Computed values

formula; symmetry; system; theory; remark; specific surface energy [J/m²]
Cu4ZrS4; I-42m; (105) surface; r²SCAN; -; 0.21
Zr2Zn; I4/mmm, no. 139; (101) face; r²SCAN; -; 1.84
NiAs-type VP; -; (10-10) face; r²SCAN+rVV10; -; 1.86
Ba16YAg8Sc7O32; I4/mmm; (111) surface; r²SCAN; -; 0.88
Sc3IrC4; C2/m; (111) surface; r²SCAN; -; 2.11
SrMg3Ga2; C2/m, no. 12; (51-2) face; r²SCAN; -; 0.78
La2Zn2O5; Pnma, no. 62; (100) face; r²SCAN; -; 0.82
Ag3SnTe3; P2_1/c, no. 14; (011) face; r²SCAN+rVV10; perhaps lowered by a distortion; 0.20
La3Pt8Ga3; Immm, no. 71; (130) face; r²SCAN+rVV10; -; 1.35
FeNbO4; C2/m, no. 12; (010) face; r²SCAN; -; 0.84
delta′-Ti2N; I41/amd; (101) surface; r²SCAN; -; 2.62
Zr4O; R-3, no. 148; (10-10) face; PBEsol; -; 1.99
K2Ti2O5; C2/m, no. 12; (110) face; r²SCAN+rVV10; -; 0.70
CrFe4; Fmmm, no. 69; (001) face; r²SCAN; -; 2.51
Mg2Al2S5; P-3m1, no. 164; (0001) face; r²SCAN+rVV10; -; 0.12
Y2Ir2Cu; Immm, no. 71; (101) face; r²SCAN; -; 1.53
CsYS4; P4/nbm; (001) surface; r²SCAN+rVV10; -; 0.45
TaTe5; Cmcm, no. 63; (041) face; vdW-DF-cx; -; 0.23
Au3Ga(NO2)4(NO3)16; P-1, no. 2; (1-10) face; r²SCAN+rVV10; -; 0.27
Mg8Hg3CdS12; P1, no. 1; (1-34) face; r²SCAN; -; 0.55
TiNiSi-type MnCoGe; -; (112) face; r²SCAN; -; 1.62
CuHg2InS4; I-4, no. 82; (110) face; r²SCAN; -; 0.42
Pr2MgSi2; P4/mbm, no. 127; (211) face; r²SCAN; -; 1.18
Mg2Ni4C; Fd-3m, no. 227; (100) face, spin-paired calculation; r²SCAN; perhaps lowered by a distortion; 0.69